DFT results

orthorhombic In₃IrLa in Pnma; DFT (r2SCAN); V/N: 24.1 Å3/atom
triclinic C₁₃H₁₂F₃IN₂ in P1̄; hybrid DFT (HSE06); calculated smallest direct gap: 4.43 eV; bandgap calculated with spin–orbit coupling (SOC): 4.38 eV; calculated SOC-corrected minimum direct gap: 4.43 eV
Ca5Ag4Au in P4/mmm; DFT (r2SCAN); number of electrons in occupied 4d states per Ag atom: 9.9; mean energy of the filled silver 4d states measured from the Fermi level: -5.05 eV; number of electrons in occupied 5d states per Au atom: 9.8; mean energy of the filled gold 5d states measured from the Fermi level: -4.74 eV
hexagonal CHfSbTi in P6̄m2; DFT (r2SCAN); hyperbolic window width: 0.00 eV; average interband ε₂ between 800 and 2500 nm: 31
Ca3AuGa3Ge2 in P-62m; DFT (r2SCAN); CIELAB lightness L*: 82; a*: -4; b* coordinate in CIELAB colour space: 2; C* value in CIELAB color space: 4
cubic AlCrRuZr in F4̄3m; DFT (r2SCAN); density of states effective mass for electrons: 2.3 mₑ; conduction band effective density of states Nc at room temperature: 8.9e+19 per cm³; energy separation to the next conduction band of the same spin: 0.00 eV; separation between the spin-up and spin-down conduction band minima: 0.38 eV; hole effective mass mp*: 0.22 mₑ; hole density-of-states effective mass: 0.44 mₑ
orthorhombic CoPTe in Pmn2₁; DFT (r2SCAN); Vzz at the Co nucleus: -1.31 ×10²¹ V/m²; EFG asymmetry parameter η at the Co site: 0.89; size of the Co NMR quadrupolar coupling CQ: 13.4 MHz; highest ν_NQR(Co): 2.62 MHz; Vzz at the P nucleus: 8.40 ×10²¹ V/m²; EFG asymmetry parameter η at the P site: 0.09
trigonal Br₆KLiPt in P312; r²SCAN+rVV10 shifted to the HSE06 gap; zero-frequency electronic refractive index: 2.05; electronic dielectric constant: 4.19; refractive index at 589 nm: 2.21; long-wavelength Δn: 0.067; optical anisotropy Δn (589 nm): 0.112; Abbe's number: 6.2
tetragonal Nd₄O₇S₃Si₂ in I4₁/amd; r²SCAN shifted to the HSE06 gap; zero-frequency electronic refractive index: 2.17; electronic dielectric constant: 4.70; refractive index at 589 nm: 2.24; long-wavelength Δn: 0.007; optical anisotropy Δn (589 nm): 0.005; Abbe's number: 21
tetragonal CaCu₂Ge₂ in P4/nmm; DFT (r2SCAN); CIELAB lightness L*: 80; a*: 4; b* coordinate in CIELAB colour space: 28; C* value in CIELAB color space: 29
LaMg4Cu2 in Cmmm; DFT (r2SCAN); reflectance trough wavelength: 460 nm; reflectivity at the bottom of the spectral dip: 55 %
Gd3Mg3TlIn2 in P-62m; DFT (r2SCAN); net magnetization: 0.00 Bohr magnetons per atom